Computed values

transition-state theory on optB88-vdW//r²SCAN+rVV10 (no better than guessing on published processes) predicts that the initial uptake of bis(cyclopentadienyl)dimethylhafnium after the inhibitor 3-hexyne (100 Pa; a layer with a one-molecule gap in each cell wherever it stays) on uncovered W(110) vs. NH₂/NH-terminated amorphous Si₃N₄ (4.3 and 4.3 per nm² respectively) (precursor pressure of 10 Pa) (remark: r2SCAN+rVV10 missed its lab check on sticking probabilities; first steps on ideal surfaces, not a film's selectivity; one patch of a glass that a learned potential made; the slab has a lower form; this approach missed its lab check on selectivity; uptake on W(110) is rough) has a log10 of the uptake rate on W(110) over that on Si3N4 (150 °C) of -26.5 and a log10 of the uptake rate on W(110) over that on Si3N4 (250 °C) of -21.6.